Simulation summary

crystal; case; theory; remark; energy change of reaction from isolated reactants to adsorbed products [eV]
clean Ru(0001); "reaction Ru(tmm)(CO)3 → Ru(tmm)(CO)2* + CO* (Ru(tmm)(CO)3 = tricarbonyl(trimethylenemethane)ruthenium) at a full inhibitor layer of thiophene (bound by thiophene → C4H4S*; 2.5 per nm²), less one molecule per cell,, 1.57 nm² supercell"; r2SCAN+rVV10; "not checked against measurements; the inhibitors move aside, over an unknown barrier"; -2.37